DFT results

formula & space group & case & method & remark & result \\
\hline
Ta$_6$Mo(101) slab & I4/mmm, tetragonal & 9.6 Å slab & hybrid DFT (HSE06) & - & DOS within ~0.2 eV of E$_F$ 0.662 states/eV per atom \\
RhAgTe$_4$ & P2/m, monoclinic & - & DFT (r2SCAN) & - & DOS within ~0.2 eV of E$_F$ 0.320 states/eV per atom \\
La3Ir2PtSn3 & P-62m & (10-10) surface, 13.0 Å film & hybrid DFT (HSE06) & - & DOS within ~0.2 eV of E$_F$ 0.407 states/eV per atom \\
TiGaAl(001) slab & I4$_1$/amd, tetragonal & 12.0 Å slab & hybrid DFT (HSE06) & - & DOS within ~0.2 eV of E$_F$ 0.320 states/eV per atom \\
V$_5$Mo(100) slab & Cmmm, orthorhombic & 8.5 Å slab & DFT-LDA & - & DOS within ~0.2 eV of E$_F$ 1.452 states/eV per atom \\
VWGe$_4$ & P4/mmm, tetragonal & - & rev-vdW-DF2 & - & DOS within ~0.2 eV of E$_F$ 0.377 states/eV per atom \\
ordered Ta$_{0.2}$Nb$_{0.8}$ & I4/m, tetragonal & - & HSE12s & - & DOS within ~0.2 eV of E$_F$ 1.247 states/eV per atom \\
CaAu$_2$In$_2$ & I4/mmm, tetragonal & - & hybrid DFT (HSE06) & - & DOS within ~0.2 eV of E$_F$ 0.414 states/eV per atom \\
V$_{10}$Co(110) slab & C2/m, monoclinic & 7.7 Å slab & DFT-LDA & - & DOS within ~0.2 eV of E$_F$ 1.328 states/eV per atom \\
Ti$_4$CoCu$_3$(100) slab & I4mm, tetragonal & 8.6 Å slab & r2SCAN+rVV10 & - & DOS within ~0.2 eV of E$_F$ 0.792 states/eV per atom \\
Pd$_6$AuSb$_2$(010) slab & C2/m, monoclinic & 8.3 Å slab & rev-vdW-DF2 & - & DOS within ~0.2 eV of E$_F$ 0.532 states/eV per atom \\
Y$_3$CoAl$_3$Sn$_2$(10$\bar{1}$0) slab & P$\bar{6}$2m, hexagonal & 6.2 Å slab & DFT (PBEsol) & doubtful & DOS within ~0.2 eV of E$_F$ 0.755 states/eV per atom \\
Ta$_3$Mo$_2$Fe(101) slab & P4/mmm, tetragonal & 9.0 Å slab & HISS & - & DOS within ~0.2 eV of E$_F$ 0.450 states/eV per atom; electron spin polarization in an energy window around E$_F$ -11.00 %; max. atomic spin moment m$_s$ 2.768 μ_B \\
TiRhGe & - & (11-20) film, ~9 Å thick, indexed on the ordered crystal's axes, outermost Rh replaced by Cu & DFT (r2SCAN) & - & DOS within ~0.2 eV of E$_F$ 0.642 states/eV per atom \\
VIr$_8$Ni$_2$(100) slab & C2/m, monoclinic & 13.0 Å slab & hybrid DFT (HSE06) & - & DOS within ~0.2 eV of E$_F$ 0.690 states/eV per atom \\
Pd5Zn2Al & I4/mmm & (100) surface, 6.0 Å film & DFT (r2SCAN) & doubtful & DOS within ~0.2 eV of E$_F$ 0.392 states/eV per atom \\
Pt$_4$AuCu(110) slab & P4/mmm, tetragonal & 7.8 Å slab & vdW-DF3-opt2 & - & DOS within ~0.2 eV of E$_F$ 1.197 states/eV per atom \\
La$_2$Pd$_2$Cu & Immm, orthorhombic & - & HLE17 & - & DOS within ~0.2 eV of E$_F$ 1.512 states/eV per atom \\
YGa3 & Pm-3m & - & DFT (r2SCAN) & - & DOS within ~0.2 eV of E$_F$ 0.384 states/eV per atom; Fermi-surface average of v$_F$ 8.062 10⁵ m/s \\
RhNiAl$_2$ & - & (110) film, approximately 12 Å thick, with Co on the outermost Al sites & DFT (PBEsol) & - & DOS within ~0.2 eV of E$_F$ 1.109 states/eV per atom; electron spin polarization in an energy window around E$_F$ -60.47 %; max. atomic spin moment m$_s$ 1.893 μ_B \\
HfNb$_2$VN$_4$ & P3m1, trigonal & - & hybrid DFT (HSE06) & - & DOS within ~0.2 eV of E$_F$ 0.178 states/eV per atom \\
ordered Hf$_{0.5}$Zr$_{0.5}$TaSi & I4mm, tetragonal & - & DFT (r2SCAN) & - & DOS within ~0.2 eV of E$_F$ 0.436 states/eV per atom \\
Zr3VTe8 & R-3m & sheet, 1 layer & HSE06+D3(BJ) & - & DOS within ~0.2 eV of E$_F$ 0.171 states/eV per atom; electron spin polarization in an energy window around E$_F$ 19.06 %; max. atomic spin moment m$_s$ 2.042 μ_B \\
Hf2CoAu & P21/m & (001) surface, 12.2 Å film & DFT (r2SCAN) & - & DOS within ~0.2 eV of E$_F$ 0.592 states/eV per atom \\